Calculated properties

Q: What does DD-PBE0 on HSE06 geometries give for the (H_{i}–Ba_{Hf}) defect complex in baddeleyite-type hafnium oxide (charge 0, spin 1/2, about C1 symmetry, nucleus: Hf with 7 O at 2.00 to 2.77 Å, 2.77 Å from the atom with the most spin) (remark: this charge is never the stable one; the isotropic part lacks core polarization)?
A: The Hf-177 isotropic HFCC is -14.3 MHz and the ¹⁷⁷Hf anisotropic hyperfine parameter b (A∥ = a + 2b) is 0.30 MHz.